Simulation summary

At the PBEsol on r2SCAN geometries level, dissolved Si in HfN (Fm-3m) (rich limits set by the pure elements or spontaneous vacancies, ignoring other compounds) (remark: the same calculation in r2SCAN missed its lab check) shows an equilibrium activation energy for diffusion by the Hf vacancy mechanism, relative to its most stable site (Hf-rich limit) of 7.64 eV, an equilibrium E_a for N-vacancy-assisted diffusion from the ground-state site, Hf-rich of 3.40 eV, an equilibrium E_a for Hf-vacancy-assisted diffusion from the ground-state site, N-rich of 4.14 eV and an equilibrium activation energy for diffusion by the N vacancy mechanism, relative to its most stable site (N-rich limit) of 7.48 eV.